Computed values

an In$_6$PtPd$_4$Ni$_{13}$N$_4$(011) slab in Pmm2, orthorhombic (no spin) was studied in DFT-r2SCAN, where its surface energy γ equals 1.43 J/m^2.
Within DFT-r2SCAN, Nb$_{20}$C$_{15}$O$_4$ in P2/m, monoclinic is found to have an average volume per atom of 12.2 Å³ per atom.
Within DFT-r2SCAN, ordered In$_{0.5}$Ga$_{1.5}$O$_3$ in Cm, monoclinic is found to have an E$_{ST}$ (hole) of 0.67 eV and a self-trapped hole (STH) level above E$_v$ of 1.75 eV.
SbSBr (antimony sulfobromide) in Pnma, orthorhombic was studied in an optimally tuned hybrid (PBE-based), where its tuned short-range Fock exchange fraction α equals 20.8 % and its spread Ω of the Wannier function used in the optimal tuning equals 3.56 Å².
Ni7Zn4Te2 in P4mm was studied in r²SCAN, with faces that a learned potential relaxed and DFT didn't, where its 5 nm particle formation energy from slabs optimized with a machine learning potential rather than DFT equals -0.050 eV per atom.
BePd$_{44}$Fe$_{14}$B in Pm, monoclinic was studied in DFT-r2SCAN, where its net spin moment equals 1.02 μ_B/atom.
Pd2Cu10AgAu11 in P4/mmm was studied in DFT-r2SCAN, where its crystallographic density D$_x$ equals 14.61 g/cm³, its energy above the lowest-energy combination of other phases equals 8 meV/atom, its cohesive energy of the solid equals 3.73 eV per atom and its electronic density of states at the Fermi level N(E$_F$) equals 0.27 per eV per atom.
ScPtAl in Imma was studied in DFT-r2SCAN, where its mean energy for a set of vacant lattice sites equals 1.74 eV.
Within DFT-r2SCAN, Pb2RuI6 in P-31m is found to have a theoretical energy gap of 1.34 eV.
Within DFT-r2SCAN, a zinc-blende boron phosphide(331) slab (remark: may be polar) is found to have a surface energy γ of 2.42 J/m^2.
Within G0W0 with spin-orbit coupling, Zn(OH)Cl in P63mc is found to have a theoretical energy gap of 5.49 eV.
Within DFT-r2SCAN, a Zr$_{16}$Pb$_{15}$TeO$_{48}$(11$\bar{1}$) slab in Cm, monoclinic is found to have a surface energy γ of 1.06 J/m^2.